First-principles data

formula	space group	system	functional	result
BiAs₃O₆	P-1	-	r2SCAN meta-GGA	ρ_calc 5.27 g/cm3; decomposition energy (negative if stable) 54 meV per atom; atomisation energy per atom 4.04 eV per atom
Zr₃AlGe₂Si₃(011)	Cmcm	-	r2SCAN meta-GGA	surface energy σ 1.58 J/m2
Ag16Al15SbTe8S24	P1	no spin	r2SCANh	V/N 23.6 Å³/atom
LaIr	Cmcm	-	r2SCAN+rVV10	ρ_calc 11.64 g/cm3; decomposition energy (negative if stable) 47 meV per atom; atomisation energy per atom 6.61 eV per atom; density of states at the Fermi level 0.20 per eV per atom